Simulation summary

Compound, Space group, Case, Theory, Surface energy per unit area [J m-2]
Ru2PtCuAl2, Cmmm, "(100) surface, 8.3 Å film", MACE-MPA-0 (machine-learned potential), 2.15